IrAl3 [P63/mmc] (Na3As-type structure, in shear on (11-20) along [1-100], other stresses relaxed) was studied in r²SCAN, where its strain perpendicular to the slip plane at a shear strain of 18.7% equals 3.5 %, its strain perpendicular to the slip plane at a shear strain of 19.2% equals 3.7 %, its strain perpendicular to the slip plane at a shear strain of 19.7% equals 4.0 %, its strain perpendicular to the slip plane at a shear strain of 20.1% equals 5.4 % and its strain perpendicular to the slip plane at a shear strain of 21% equals 5.8 %. Within r²SCAN, cubic InAs [F-43m] ((111)[11-2] shear superimposed on a constant hydrostatic tensile stress of 2 GPa, other stress components relaxed, stress and strain relative to the hydrostatic state) is found to have a strain perpendicular to the slip plane at a shear strain of 42% of -2.0 %, a strain perpendicular to the slip plane at a shear strain of 45.5% of -2.5 % and a strain perpendicular to the slip plane at a shear strain of 49% of -3.0 %. hexagonal TiSi<sub>2</sub> [P6<sub>2</sub>22] (C40 structure, (0001)[01-10] shear, all other stress components relaxed) was studied in r²SCAN, where its strain perpendicular to the slip plane at a shear strain of 21% equals -0.7 %, its strain perpendicular to the slip plane at a shear strain of 23.5% equals -0.7 %, its strain perpendicular to the slip plane at a shear strain of 24.5% equals -0.6 %, its strain perpendicular to the slip plane at a shear strain of 25.4% equals -0.7 %, its strain perpendicular to the slip plane at a shear strain of 26.2% equals -0.7 % and its strain perpendicular to the slip plane at a shear strain of 28% equals -0.7 %. Within r²SCAN, an ordered alloy with P on 1 of 16 Ge sites in Ge [Fd-3m] (neutral Ge15P cell of symmetry F-43m, in shear on (111) along [11-2], other stresses relaxed) is found to have a strain perpendicular to the slip plane at a shear strain of 21% of 0.7 %, a strain perpendicular to the slip plane at a shear strain of 24.5% of 0.6 %, a strain perpendicular to the slip plane at a shear strain of 28% of 0.5 %, a strain perpendicular to the slip plane at a shear strain of 31.5% of 0.2 %, a strain perpendicular to the slip plane at a shear strain of 35% of -0.1 % and a strain perpendicular to the slip plane at a shear strain of 38.5% of -0.4 %.